Computed values

Compound  Symmetry  System  Theory  Remark  Result
reaction MoCp(CO)2(NO)* → MoCp(CO)(NO)* + CO* on Mo(110) precovered with 1.1 (Cp) per nm²  -  cell cross-section 1.75 nm^2  harmonic transition-state theory on r2SCAN+rVV10//rev-vdW-DF2  the same calculation in rev-vdW-DF2 missed its lab check on clean surfaces' barriers; it may split as it lands; the barrier may be too high, as the path starts above the reactants' lowest state; may be too fast, as any rise to the separated fragments isn't counted  lg(k_fwd/s⁻¹) at 200 °C 4.9; lg(k_fwd/s⁻¹) at 300 °C 6.4; lg(k_fwd/s⁻¹) at 400 °C 7.4
amorphous Si3N4 surface terminated with 4.3 NH2 and 4.3 NH per nm²  -  etch step (*N)3Si(NH2) + HF(g) → (*N)2SiF(NH2) + *NH (HF breaking the Si-N back bond), four-coordinate Si site, Si-N = 1.72/1.75/1.77/1.77 Å in the initial state, 1.77 Å bond dissociates, 1.16 nm² periodic cell  rev-vdW-DF2//r2SCAN+rVV10  r2SCAN+rVV10 missed its lab check on barriers; a higher saddle may lie on the way; its edge-sharing tetrahedra may be unusually reactive; one patch of a glass that a learned potential made; one site of one small amorphous model; the saddle covers only a later part of the step; the saddle covers only part of the step; the surface is metastable, as it has a lower form  backward activation energy E_a,b 1.93 eV
alpha-quartz SiO2  -  defect pair of an oxygen vacancy and a silicon vacancy, charge -1, spin 1/2, about C1 symmetry, nucleus: O with 1 Si at 1.59 Å, with the most spin  r2SCAN on HSE06 geometries  in a test radical the isotropic part was over 25% off the all-electron value  ¹⁷O Fermi contact term -84.8 MHz; oxygen-17 anisotropic hyperfine constant b, defined by A∥ = a + 2b -74.0 MHz
the reaction Al(CH3O)I2* → Al(CH3O)I* + I* on Al-terminated Al3Ta(110)  -  -  RPBE//rev-vdW-DF2  -  forward activation barrier from the adsorbed reactant 0.36 eV; E_TS − E(gas-phase reactant) -1.58 eV
Ru (10-10) surface, no adsorbates  -  etch step CCl4(g) → CCl (on 3 Ru) + 3 Cl (each on 2 Ru) (CCl4 breaking its C-Cl bond), 0.92 nm^2 surface supercell  rev-vdW-DF2//r2SCAN+rVV10  not checked against measurements; its electronic state is in doubt; r2SCAN+rVV10's magnetism here may be an artefact  pre-reaction adsorption energy, negative for a bound state -1.37 eV; ΔE from the separated reactants to the product -7.99 eV
aniline adsorbed on bare monoclinic HfO2(001)  -  associative (non-dissociative) adsorption at 0.95 nm⁻²  r2SCAN+rVV10  the surface is metastable, as it has a lower form  net Bader charge of the adsorbate 0.08 e; change in vacuum level on adsorption -0.81 eV
saddle point for the gas-phase WOCl4 + BH3 → WH(BH2O)Cl4 addition  -  S = 0 pathway, step 2 of 2  ωB97X-D3(BJ)  -  imaginary frequency magnitude 96 cm⁻¹; net Hirshfeld charge on the first reactant moiety -0.08 e
zinc blende AlN with Sc on 16.7% of the cation sites  -  stress-free, one quasi-random Al40Sc8N48 cell  DFT (LDA)  not checked against measurements  ΔE relative to wurtzite 62.7 meV per formula unit
cleavage of the SiF-Si bond beneath the dimer of the H-capped Si9 cage model of Si(100) by OH⁻ in water  -  3 additional explicit H₂O, etchant at 1 mol L⁻¹, associative reaction path  r2SCAN-D4/SMD//B3LYP-D4  this method missed its lab check  Gibbs energy ΔG of the post-reactive complex relative to the reactants at infinite separation (25 °C) -109.2 kJ/mol
w-Al0.75Sc0.25N:Y with Y at 8.33% of cation sites  -  Al32Sc12Y4N48 SQS (one configuration), (0001) film strained biaxially by +2%, homogeneous +P to -P or reverse switching through the layered hexagonal structure  HSE06 on r2SCAN+rVV10 geometries  not checked against measurements  polarisation switching barrier 156.9 meV per formula unit
Si(100)-(2×1) with H-Si-Si-H surface dimers (one H per dimer atom)  -  bis(cyclopentadienyl)dimethylhafnium adsorbed, simulation cell cross-section 1.18 nm²  rev-vdW-DF2//r2SCAN+rVV10  not checked against measurements  adsorption energy for molecular (undissociated) adsorption, negative if favourable -0.51 eV
e + Ge(SH)2 → SH + Ge(SH)+ + 2e (dissociative ionization, gas phase)  -  -  r2SCAN-D4//ωB97X-D3(BJ)  not checked against measurements  thermodynamic threshold (T = 0 K) 10.73 eV
In2O3 with an amorphous structure  -  In atom (bonded to 5 O; to 6 O without the defect; 2.74 Å from the defect) at an O vacancy (charge +2; the missing O was bonded to 4 In; nearest metals In at 2.1 Å, In at 2.2 Å, In at 2.3 Å, In at 2.7 Å and In at 3.5 Å)  HSE06 on r2SCAN geometries  such values missed their lab check, which had only other elements; a learned potential made the glass; the structure isn't a minimum in HSE06; includes a lasting rearrangement of the glass  ¹¹⁵In quadrupolar coupling constant C_Q 252 MHz
gas-phase ion-pair dissociation e⁻ + CHFBr2 → CHFBr⁺ + Br⁻ + e⁻  -  -  r2SCAN-D4//ωB97X-D3(BJ)  not checked against measurements  thermodynamic threshold (T = 0 K) 7.73 eV
InGaZnO4 (amorphous, quench rate = 3 K/ps)  -  In atom (bonded to 4 O and 1 H; to 6 O without the defect; 2.03 Å from the defect) at an O vacancy holding one H (charge -1; as H on metal; the missing O was bonded to 2 In and 1 Zn; nearest metals Zn at 1.4 Å, Ga at 1.5 Å, In at 2.4 Å, Zn at 2.9 Å and Zn at 3.5 Å)  LAK on r2SCAN geometries  such values missed their lab check, which had only other elements; a learned potential made the glass; metals trap two of the electrons, and in HSE06 such forms are almost never as stable as charge +1  ¹¹⁵In quadrupolar coupling constant C_Q -150 MHz
AlH2Cl on Al/Rh-terminated RhAl(110)  -  -  r2SCAN+rVV10//rev-vdW-DF2  the same calculation in rev-vdW-DF2 missed its lab check  chemisorption or physisorption energy (negative if bound) -3.63 eV; formation energy relative to Al(s), HCl(g) and H2(g) -3.73 eV
TiAl  P4/mmm  N trapped at a vacancy of Ti  DFT-r2SCAN  not checked against measurements; run without spin, though r2SCAN would give the crystal moments; a site further from the vacancy may bind it more  log₁₀(N_vac/N_host) for a trapped N fraction of 0.5 at T = 100 °C -1.5; log₁₀(N_vac/N_host) for a trapped N fraction of 0.5 at T = 400 °C -1.3; log₁₀(N_vac/N_host) for a trapped N fraction of 0.5 at T = 800 °C -1.2
isolated Si⁰–Br⁰ atom pair  -  lowest state found, impact parameter b = 0, vs. E_cm  scalar-relativistic PBE0  not checked against measurements  r_min(E = 1000 eV) 0.501 Å; r_min(E = 3000 eV) 0.3281 Å
surface reaction CH3C(N)NCHO* + O* ⟶ CH3C(N)NCO* + OH* on the Cu(111) slab  -  -  harmonic transition-state theory on r2SCAN+rVV10//rev-vdW-DF2  the same calculation in rev-vdW-DF2 missed its lab check on barriers  log₁₀(k_1/s⁻¹), forward step, per site with θ = 1 for each adsorbed reactant, T = 200 °C -0.6; log₁₀(k_1/s⁻¹), forward step, per site with θ = 1 for each adsorbed reactant, T = 300 °C 1.8; log₁₀(k_1/s⁻¹), forward step, per site with θ = 1 for each adsorbed reactant, T = 400 °C 3.5; log10 of the reverse rate constant in s⁻¹ at 300 °C, per site at unit coverages 0.5
Al2O3 (amorphous, 7.2 OH/nm²) with the adsorbate from O-H* + Ru(PhEt)(Et-chd) → O-Ru(PhEt)(Et-chd·H)*  -  reaction Ru(PhEt)(Et-chd·H)* + H2 → RuH(PhEt)* + Et-chd·H2, 1.11 nm² slab cell, gas phase at 10 Pa  transition-state theory on rev-vdW-DF2//r2SCAN+rVV10  not checked against measurements; a higher saddle may lie on the way; a lower path may exist; its electronic state is in doubt; one patch of a glass that a learned potential made; the slab has a lower form; with estimated vibrations  common logarithm of the forward reaction rate coefficient (per second, from the adsorbed state) at 250 °C -2.5
gas-phase DEA pathway of ZnCl(NC4H8) with ZnCl⁻ as the ionic fragment and NC4H8 as the neutral fragment  -  ligand: pyrrolidino  B2GP-PLYP-D3(BJ)//ωB97X-D3(BJ)  not checked against measurements  thermodynamic threshold (T = 0 K) 0.74 eV
isolated Kr⁰–Nb⁰ atom pair  -  lowest electronic state obtained, classical binary collision, repulsive part of the potential only, energy in the centre-of-mass frame  scalar-relativistic MP2  not checked against measurements  diffusion cross-section Q⁽¹⁾ at E = 100 eV 4.96 Å²; diffusion cross-section Q⁽¹⁾ at E = 300 eV 3.05 Å²; diffusion cross-section Q⁽¹⁾ at E = 1000 eV 1.59 Å²; diffusion cross-section Q⁽¹⁾ at E = 3000 eV 0.835 Å²
gas-phase dissociative electron attachment e⁻ + AlMe2(dmae) → AlMe2 + dmae⁻  -  dmae: 2-dimethylaminoethoxo  B2GP-PLYP-D3(BJ)//ωB97X-D3(BJ)  not checked against measurements  thermodynamic threshold (T = 0 K) 4.16 eV
reaction SiH2OC(CH3)(CHC(CH3)(O))* → acac* + SiH2* on Ni/Si-terminated NiSi(010) (axes b < a < c)  -  acac: acetylacetonate  optB88-vdW//rev-vdW-DF2  not checked against measurements  reaction energy E_rxn, non-interacting separate adsorbates -0.51 eV